First-principles data

[r²SCAN] ScInO3 (R3c, no. 161), at p = 12 GPa: me* = 0.42 m0
[r²SCAN] InGa2Al3N6 (Cm, no. 8), at p = 8 GPa: me* = 0.25 m0